Simulation summary

Pt₂SSe₃ [P-3m1] | GW (G0W0 from HSE06) | theoretical Eg^dir 0.92 eV